Computed values

Formula & Case & Functional & Remark & Result \\
\hline
m-hafnia & nearest-neighbor F_i–N_O pair & HSE & N_O–F_i(+4) can rearrange into a lower defect; the host may rearrange around N_O–F_i(+4); N_O–F_i can rearrange into a lower defect; shallow levels aren't counted & maximum stable charge 4 e \\
4H-silicon carbide & nearest-neighbor Sc_Si–O_C pair & HSE & shallow levels aren't counted & maximum stable charge 1 e; lowest stable charge state q_min -1 e \\